DFT results

1. Mo [Im-3m], cleavage fracture on a (100) plane decorated with Zn_Mo substitutional defects, 2.52 Zn per nm² or 1 per 4 primitive cells of the plane, neutral cell, cut between atomic planes 1.58 Å apart: RPBE on rescaled r²SCAN geometries (remark: not checked against measurements; may be of another magnetic state) change in unrelaxed cleavage energy per Zn atom with respect to the pristine crystal -2.07 eV, peak cohesive stress in unrelaxed cleavage, approximated by the stress at r2SCAN's peak-stress opening 33.8 GPa, relative change in peak traction compared with the pure crystal, estimated at the r2SCAN peak opening -9.0 %